KRhSe2 (P-3m1), (10-10) surface plane, 13.2 Å slab / HSE06 / calculated VBM–CBM gap 1.44 eV
tetratantalum hafnium pentacarbide (HfTa4C5) (I4/m), (001) surface plane, 8.9 Å slab / r2SCAN / average nearest-neighbor distance 2.146 Å / slab thickness d between the centres of the outermost atoms 6.834 Å / minimum nearest-neighbour distance 2.045 Å
GaAl3N2As2 (P3m1) / WC / electronic density of states near the Fermi level (within about 0.4 eV) 0.113 states/eV per atom
ScZr2Zn6 (P6/mmm) / PET-MAD-S 1.6 (machine-learned potential) / bulk elastic modulus 88 GPa
TiPtAl2 (P4/mmm) / r2SCAN / cell volume per atom 15.2 Å³/atom
okayamalite (Ca2B2SiO7), Bi_Ca, 1 out of 8 / r2SCAN+D3(BJ) / calculated maximum gap around the Fermi energy 3.545 eV / calculated HOMO-LUMO gap 1.283 eV
ScIn3GaN5 (R3m), (11-20) surface plane, 5.2 Å slab / AM05 / E_vac − E_CBM 3.76 eV
Ta2Fe3Ga (P63/mmc), Pb_Ga, 1 out of 6 / r2SCAN / cell parameter a 4.866 Å / lattice parameter c 8.110 Å / mean dopant-site bond length (CN = 6) 2.587 Å / volumetric strain based on volume per atom 2.204 %
RuGaF6 (R-3) / mBJ / calculated HOMO-LUMO gap 3.210 eV
A15 Mo3Al, Ag_Mo, 1 out of 24 / PBEsol / electronic density of states near the Fermi level (within about 0.4 eV) 0.535 states/eV per atom
hafnium vanadate (HfV2O7) (Pa-3), Re_V, 1 out of 8 / r2SCAN / total spin magnetic moment of the cell 2 μB / maximum local spin moment 0.600 μB
PdNi3 (R-3m), (10-10) surface plane, 5.9 Å slab / PBEsol / electronic density of states near the Fermi level (within about 0.2 eV) 1.704 states/eV per atom / spin polarization near the Fermi level -74.47 % / maximum local spin moment 0.846 μB